Simulation summary

r²SCAN with HSE06 band edges gives a Si vacancy defect (Vac_Si) in BaSiP2O8 (C2/m, No. 12) (in the growth that favours it most) (remark: further charges may be stable) a defect formation energy at the valence band maximum (q = -2) of 13.11 eV, a defect formation energy at the valence band maximum (q = -3) of 15.20 eV and a defect formation energy at the valence band maximum (q = -4) of 19.65 eV.
r²SCAN with HSE06 band edges predicts that Zr on Lu's site in Lu3Ga5O12 (Ia-3d) (in the growth that favours it most) (remark: further charges may be stable) has a defect formation energy at the valence band maximum (q = +1) of -3.08 eV and a defect formation energy at the valence band maximum (q = 0) of 1.37 eV.
r²SCAN with HSE06 band edges predicts that Li on Mg's site in AgMg2InS4 (I-42m) (in the growth that favours it most) (remark: further charges may be stable) has a defect formation energy at the valence band maximum (q = +1) of 1.26 eV, a defect formation energy at the valence band maximum (q = 0) of 0.98 eV and a defect formation energy at the valence band maximum (q = -1) of 1.78 eV.
r²SCAN with HSE06 band edges gives a Bi-on-Pb substitution (Bi_Pb) in Pb2NbO8Se2Cl (P2_1, No. 4) (site 2a at 0.31 0.45 0.52, in the growth that favours it most) (remark: further charges may be stable) a defect formation energy at the valence band maximum (q = +1) of -1.77 eV.
r²SCAN with HSE06 band edges gives a Si-on-P substitution (Si_P) in Al2Ca5P6 (Pbam, No. 55) (site 4h at 0.01 0.41 0.5, in the growth that favours it most) a defect formation energy at the valence band maximum (q = +1) of 1.62 eV, a defect formation energy at the valence band maximum (q = 0) of 1.82 eV and a defect formation energy at the valence band maximum (q = -1) of 2.50 eV.
r²SCAN+rVV10 with HSE06 band edges gives a N-on-O substitution (N_O) in SnO (Pmn2_1, No. 31) (in the growth that favours it most) a defect formation energy at the valence band maximum (q = 0) of 2.49 eV and a defect formation energy at the valence band maximum (q = -1) of 2.71 eV.
r²SCAN+rVV10 with HSE06 band edges gives interstitial H (H_i) in Hg3Rb2S4 (Ibam, No. 72) (in the growth that favours it most) (remark: further charges may be stable) a defect formation energy at the valence band maximum (q = +1) of -0.45 eV and a defect formation energy at the valence band maximum (q = -1) of 3.94 eV.
r²SCAN with HSE06 band edges gives an O-on-S substitution (O_S) in IrSiS (P2_1/c, No. 14) (in the growth that favours it most) (remark: further charges may be stable) a defect formation energy at the valence band maximum (q = 0) of 2.84 eV and a defect formation energy at the valence band maximum (q = -2) of 6.59 eV.
r²SCAN with HSE06 band edges gives a Ta vacancy defect (Vac_Ta) in TaInSr2O6 (C2/m, No. 12) (in the growth that favours it most) (remark: further charges may be stable) a defect formation energy at the valence band maximum (q = +3) of 2.85 eV, a defect formation energy at the valence band maximum (q = +2) of 4.04 eV, a defect formation energy at the valence band maximum (q = +1) of 5.60 eV, a defect formation energy at the valence band maximum (q = 0) of 7.21 eV, a defect formation energy at the valence band maximum (q = -1) of 8.74 eV and a defect formation energy at the valence band maximum (q = -2) of 11.00 eV.
r²SCAN+rVV10 with HSE06 band edges predicts that a Tm-on-Mg substitution (Tm_Mg) in NH4MgPO4·6H2O (Pmn2_1, No. 31) (in equilibrium with the phases into which the crystal would decompose) has a defect formation energy at the valence band maximum (q = +1) of -1.76 eV and a defect formation energy at the valence band maximum (q = -1) of 8.11 eV.
r²SCAN with HSE06 band edges gives C on O's site in Li2Mg2P3O9N (P213) (site 12b at -0.01 0.63 0.1, in equilibrium with the phases into which the crystal would decompose) a defect formation energy at the valence band maximum (q = +2) of 0.10 eV, a defect formation energy at the valence band maximum (q = +1) of 2.33 eV, a defect formation energy at the valence band maximum (q = 0) of 5.32 eV, a defect formation energy at the valence band maximum (q = -1) of 9.67 eV, a defect formation energy at the valence band maximum (q = -2) of 14.94 eV and a defect formation energy at the valence band maximum (q = -3) of 23.11 eV.
r²SCAN with HSE06 band edges gives La vacancy in La2ScAlO6 (P21/c) (in the growth that favours it most) (remark: further charges may be stable) a defect formation energy at the valence band maximum (q = +1) of 4.82 eV, a defect formation energy at the valence band maximum (q = 0) of 5.77 eV, a defect formation energy at the valence band maximum (q = -1) of 6.72 eV, a defect formation energy at the valence band maximum (q = -2) of 7.26 eV and a defect formation energy at the valence band maximum (q = -3) of 8.60 eV.
r²SCAN with HSE06 band edges gives a F-on-O substitution (F_O) in alpha-W2HfO8 (site 4a at 0.48 0.48 0.48, in the growth that favours it most) (remark: further charges may be stable) a defect formation energy at the valence band maximum (q = +1) of -2.95 eV and a defect formation energy at the valence band maximum (q = 0) of 1.10 eV.
r²SCAN with HSE06 band edges gives interstitial H (H_i) in Pt2BaP3 (P2_1/c, No. 14) (in the growth that favours it most) a defect formation energy at the valence band maximum (q = +1) of 0.52 eV, a defect formation energy at the valence band maximum (q = 0) of 0.98 eV and a defect formation energy at the valence band maximum (q = -1) of 1.78 eV.
r²SCAN+rVV10 with HSE06 band edges predicts that interstitial Bi in BiCuS2 (Pnma) (in the growth that favours it most) (remark: further charges may be stable) has a defect formation energy at the valence band maximum (q = +3) of -0.07 eV and a defect formation energy at the valence band maximum (q = +1) of 1.32 eV.
r²SCAN with HSE06 band edges predicts that Dy on Ba's site in BaZrO3 (I4/mcm) (in the growth that favours it most) (remark: further charges may be stable) has a defect formation energy at the valence band maximum (q = +1) of -2.71 eV and a defect formation energy at the valence band maximum (q = 0) of 1.98 eV.